{"compound": "Mg on Ga's site near the interface of Al2O3 on GaN(0001)", "system": "0.6 Å into the GaN from interface 1, the Ga face, (0001), of GaN against Al2O3", "method": "TASK", "remark": "one site in one model; one charge is only metastable; involves a charge at which the stack's own anions bond to each other; the same calculation in HSE06 missed its lab check", "transition level above valence band of GaN (+1/0) [eV]": -1.28}
{"compound": "cubic diamond (carbon)", "system": "complex of O at a substitutional site and Sn at a substitutional site, charge +1, spin 1/2, about Cs symmetry, nucleus: C with 3 C at 1.49 to 1.51 Å, with the most spin", "method": "DD-PBE0 on HSE06 geometries", "isotropic ¹³C hyperfine coupling a [MHz]": 116, "axial ¹³C hyperfine coupling b (A∥ = a + 2b) [MHz]": 71.7, "net spin on the atom (in its Voronoi cell) [electrons]": 0.615}
{"compound": "HfO2/SiO2/Si(001)", "system": "Si atom (bonded to 1 O at 1.69 Å and 3 Si at 2.34 to 2.54 Å; 1.3 Å from the defect's centre; 0.5 Å into the Si from the Si/SiO2 interface at the channel's lower face) at an O vacancy (charge 0; 0.2 Å into the Si from the Si/SiO2 interface at the channel's lower face) in a stack", "method": "r²SCAN ΔSCF on HSE06 geometries", "remark": "atoms' shifts narrowly missed their lab check; one small model of the interface; the frozen core made Si's shifts 12% too large in test molecules", "core-level Si 2p binding-energy shift (relative to the mean line inside the Si without the defect) [eV]": 1.24}
{"compound": "Ru(CO)2* on CO-precovered Ru(0001), 7.9 CO nm⁻²", "system": "1.02 nm² cell", "method": "RPBE//rev-vdW-DF2", "remark": "the same calculation in rev-vdW-DF2 missed its lab check on clean surfaces; an adsorbed state may be short-lived; a ligand is bound by another atom than usual", "change in adsorption energy from the clean surface (positive if weaker) [eV]": 1.28}
{"compound": "zinc-blende GaAs", "space_group": "F-43m", "system": "B on Ga's site next to a vacancy of Ga, charge -1, spin 1, about Cs symmetry, nucleus: As with 1 B at 2.12 Å and 2 Ga at 2.50 Å, with the most spin", "method": "DD-PBE0 on HSE06 geometries", "quadrupole coupling eQVzz/h of ⁷⁵As [MHz]": 32.3, "net spin on the atom (in its Voronoi cell) [electrons]": 0.348}
{"compound": "entrance-channel complex of the protolysis TiI4(g) + CH3C(O)OH(g) → Ti(CH3C(O)O)I3(g) + HI(g)", "system": "singlet", "method": "ωB97M-V//ωB97X-D3(BJ)", "remark": "not checked against measurements", "enthalpy at 298 K relative to the separated reactants [kJ/mol]": -44.5}
{"compound": "MoI* → Mo* + I* bond scission on Si-terminated Mo3Si (110) pre-covered with 11.8 Si nm⁻²", "system": "1.35 nm² cell", "method": "RPBE//rev-vdW-DF2", "remark": "the surface itself rearranges; the barrier may be too high, as the path starts above the reactants' lowest state", "activation barrier from the adsorbed reactant [eV]": 0.51, "reverse activation barrier from the separately adsorbed products [eV]": 0.31}
{"compound": "alpha-tantalum metal", "system": "Ag–vacancy pair moving on the Ta sublattice, path: the lowest for long-range travel", "method": "RPBE", "remark": "the same calculation in PBEsol missed its lab check", "migration volume (positive if pressure raises the barrier) [Å³]": 1.7, "slope of the migration barrier with tensile biaxial strain in the (110) plane (minimum over orientations) [meV/%]": -55, "slope of the migration barrier with tensile biaxial strain in the (110) plane (maximum over orientations) [meV/%]": 15, "slope of the migration barrier with tensile strain under uniaxial stress along [100] [meV/%]": -5}